| crystal | system | method | remark | isotropic ⁷⁵As hyperfine coupling a [MHz] | axial ⁷⁵As hyperfine coupling b (A∥ = a + 2b) [MHz] |
|---|---|---|---|---|---|
| cubic gallium arsenide | pair made of an arsenic-on-gallium antisite and a gallium vacancy, charge 0, spin 1/2, about C1 symmetry, nucleus: As with 3 Ga at 2.43 to 2.46 Å, with the most spin | r²SCAN on HSE06 geometries | probably depends on the cell's size; the isotropic part lacks core polarization; in a test radical the isotropic part was over 25% off the all-electron value | 329 | 139 |